First-principles data

## MgO(111) after surface hydroxylation, with 13.1 OH/nm² in bridging positions, surface O atom (bonded to 3 Mg, and to Hf of the adsorbate; 0.1 Å above the adsorbate-free surface's top heavy atom) beside the adsorbed product of the step O-H* + Hf(NMe2)4 → O-Hf(NMe2)3* + HNMe2, surface coverage 1.09 nm⁻²
r²SCAN+rVV10 results
remark: the product may have lower forms
min. O-Mg bond distance: 2.02 Å
maximum bond distance r<sub>max</sub>(O–Mg): 2.06 Å
interatomic distance of the O-Hf bond (substrate to adsorbate): 1.99 Å